DFT results

[r²SCAN+rVV10] orthorhombic TlK2Te2 (Ibam): V_zz(K) = -0.77 ×10²¹ V/m², K quadrupolar asymmetry parameter η_Q = 0.74, K quadrupolar coupling constant C_Q (absolute value) = 1.12 MHz, maximum potassium nuclear quadrupole resonance (NQR) frequency = 0.608 MHz, V_zz(Tl) = -1.61 ×10²¹ V/m², Tl quadrupolar asymmetry parameter η_Q = 0.27
[r²SCAN+rVV10] Ag2AsPS4 (P1): m_e* at 19° from [111] = 0.68 m_e, electron effective mass at 22° from the a axis = 1.2 m_e, m_e* at 11° from [01−1] = 1.2 m_e